spinel CdY$_{2}$Se$_{4}$, under +2.25% shear between [110] and [001] / DFT (r2SCAN) / directionally averaged hole effective mass (harmonic mean): 0.428 m₀ / strain energy: 1.175 meV per atom / τ$_{shear}$: 0.577 GPa